Task: estimate the r2SCAN result for a (10-10)-oriented surface of Hf7OSn (space group No. 156).
Answer: specific surface energy 1.78 J/m2

Q: What does r2SCAN give for a (0001)-oriented surface of MgS2Zr (space group No. 194) (remark: may be polar)?
A: The specific surface energy is 1.45 J/m2.

Task: estimate the r2SCAN+rVV10 result for a (10-14)-oriented surface of SnTe (space group No. 194).
Answer: specific surface energy 0.35 J/m2

Q: What does r2SCAN give for a (10-14)-oriented surface of pure-silica chabazite (O2Si)?
A: The specific surface energy is 0.99 J/m2.
In the lab, O2Si (amorphous) shows a mean surface energy of 0.27 J/m² (surface enthalpy).

Q: What does r2SCAN give for a (112)-oriented surface of Os3ReSc2TaZr (space group No. 25)?
A: The specific surface energy is 2.63 J/m2.

Q: What does r2SCAN give for a (103)-oriented surface of Bi3LuO6 (space group No. 121)?
A: The specific surface energy is 0.64 J/m2.

Q: What does r2SCAN give for a (110)-oriented surface of O6P4 (space group No. 63) (a different cut)?
A: The specific surface energy is 0.06 J/m2.

Task: estimate the r2SCAN+rVV10 result for a (111)-oriented surface of half-Heusler LiMgSb (space group No. 216) (remark: may be polar).
Answer: specific surface energy 0.65 J/m2

Q: What does r2SCAN+rVV10 give for a (131)-oriented surface of Ga2Rb2Se3 (space group No. 12) (remark: perhaps lowered by a distortion)?
A: The specific surface energy is 0.34 J/m2.

Task: estimate the r2SCAN+rVV10 result for a (11-2)-oriented surface of CS3Tl2 (space group No. 15).
Answer: specific surface energy 0.30 J/m2

Q: What does r2SCAN give for a (001)-oriented surface of Cd3Cs2Te4 (space group No. 72) (remark: may be polar)?
A: The specific surface energy is 0.60 J/m2.

Q: What does r2SCAN+rVV10 give for a (310)-oriented surface of LiNO3 (space group No. 212)?
A: The specific surface energy is 0.25 J/m2.

Task: estimate the r2SCAN result for a (11-22)-oriented surface of alpha-MnTe (space group No. 194) (remark: may be polar).
Answer: specific surface energy 0.71 J/m2

Q: What does r2SCAN give for the (011) surface of Pd4AgHg3 (space group Cmmm)?
A: The specific surface energy is 1.01 J/m2.

Q: What does r2SCAN give for a (111)-oriented surface of BiO2 (space group No. 15)?
A: The specific surface energy is 0.90 J/m2.

Task: estimate the r2SCAN result for a (100)-oriented surface of DyFO (space group No. 129).
Answer: specific surface energy 1.08 J/m2

Task: estimate the r2SCAN+rVV10 result for the (10-4) surface of Sn2GeO6 (space group P21/c).
Answer: specific surface energy 1.59 J/m2

Task: estimate the r2SCAN result for a (011)-oriented surface of Ba3KMgN8Ta3 (space group No. 14).
Answer: specific surface energy 1.18 J/m2

Task: estimate the r2SCAN result for a (210)-oriented surface of Al17Mn7O32 (space group No. 215).
Answer: specific surface energy 1.53 J/m2

Q: What does r2SCAN+rVV10 give for a (210)-oriented surface of Be2CuGaTe4 (space group No. 31)?
A: The specific surface energy is 0.49 J/m2.

Task: estimate the r2SCAN result for a (210)-oriented surface of GeRhZr (space group No. 216).
Answer: specific surface energy 1.45 J/m2

Task: estimate the r2SCAN result for a (001)-oriented surface of Pt2Zn (space group No. 51).
Answer: specific surface energy 1.59 J/m2

Q: What does r2SCAN give for the (10-10) surface of Sc2Ti3B2C4 (space group P63/mmc)?
A: The specific surface energy is 2.70 J/m2.

Q: What does r2SCAN give for the (311) surface of HfTiW4 (space group F-43m)?
A: The specific surface energy is 3.16 J/m2.

Q: What does r2SCAN give for a (001)-oriented surface of As2Ir2Sr (space group No. 139)?
A: The specific surface energy is 0.63 J/m2.

Task: estimate the r2SCAN result for the (111) surface of KWO3 (space group Pn-3).
Answer: specific surface energy 0.66 J/m2

Q: What does r2SCAN give for a (110)-oriented surface of PaTa (space group No. 129)?
A: The specific surface energy is 1.88 J/m2.

Q: What does r2SCAN+rVV10 give for a (100)-oriented surface of Br5CsSn2 (space group No. 140)?
A: The specific surface energy is 0.24 J/m2.

Q: What does r2SCAN give for a (111)-oriented surface of AlBeNi2 (space group No. 225) (treated as non-magnetic)?
A: The specific surface energy is 2.34 J/m2.

Q: What does r2SCAN give for a (0001)-oriented surface of PSe2Ti2 (space group No. 194)?
A: The specific surface energy is 0.05 J/m2.

Q: What does r2SCAN give for the (111) surface of In4GeS4 (space group Pa-3) (remark: may be polar)?
A: The specific surface energy is 0.65 J/m2.

Q: What does r2SCAN give for a (010)-oriented surface of Br4K2Sr (space group No. 55)?
A: The specific surface energy is 0.21 J/m2.